Mo3S4Se2, sheet | MS2 (remark: doubtful) | electron affinity: 3.87 eV
AlN, at the lattice parameters of NbN | r2SCAN | lowest optical phonon at the zone centre (negative if imaginary): 59.54 cm⁻¹
ordered Ga0.875Al0.125N (No. 156) | GFN1-xTB (tight binding) | volume: 12.9 Å³ per atom
EuSiAs (No. 62) | PBE+U | lattice constant a: 8.063 Å | lattice constant b: 7.510 Å | lattice constant c: 10.51 Å
BiWBr (No. 187) | LDA (remark: doubtful: it includes the strain energy of another functional's geometry) | formation energy: 0.34 eV per atom
NiAg2Al5 (Pmm2), -1.2% biaxial strain in the (001) plane | EAM (force field) (remark: doubtful: it relaxed to a cell whose proportions differ from the given one's by over 8%) | volume: 16.0 Å³ per atom
VInTe4 (No. 187), non-spin-polarized | LDA (VWN) (remark: doubtful) | density of states within about 0.4 eV of the Fermi level: 0.794 states/eV per atom
MoTi4N5 (No. 12), biaxially strained by -3% in the (001) plane | LDA | density of states within about 0.2 eV of the Fermi level: 0.359 states/eV per atom
BiSb3S6, 2D sheet, in-plane uniaxial ε = +2%, ⊥ shortest lattice translation | PBE | hole mass (harmonic mean over directions): 5.186 m_e | energy relative to the unstrained cell: 0.143 meV/atom | uniaxial stress, positive in tension: 0.099 N/m
6H-CdI2 (No. 156) | LDA | bulk modulus: 22 GPa; vs experiment: CdI2 (phase not stated): bulk modulus 17.4 GPa
CaSn (Cmcm) | PBE | volume: 30.8 Å³ per atom
Hf3SnO8 (No. 156), biaxially strained by -3% in the (10-10) plane | HSE06@PBE | theoretical smallest direct gap: 5.527 eV